First-principles data

crystal & system & theory & result \\
\hline
free-standing h-BN monolayer with one CO₂ molecule on it and a four-atom pore (one N and its three neighbours removed) whose 6 edge atoms are replaced by O & in its well within the opening & r²SCAN+rVV10 & distance between the center of mass and the sheet midplane 0.01 Å; in-plane radial distance r of the center of mass from the defect center 0.00 Å; acute angle between the molecule's axis and the sheet's normal 1 degrees; molecular Bader charge -0.03 e; minimum C(molecule)–O(membrane) separation 2.58 Å; longest C-O bond length in the molecule 1.169 Å \\
one NH3 molecule on free-standing graphene with a six-atom hole (one ring) whose 6 rim atoms are replaced by O & in its physisorption well & r²SCAN+rVV10 & distance between the center of mass and the sheet midplane 1.91 Å; in-plane radial distance r of the center of mass from the defect center 0.17 Å; angle between the line from the molecule's N to the mean of its H and the normal that points away from the sheet 132 degrees; molecular Bader charge 0.00 e; minimum H(molecule)–O(membrane) separation 2.42 Å; longest N-H bond length in the molecule 1.017 Å \\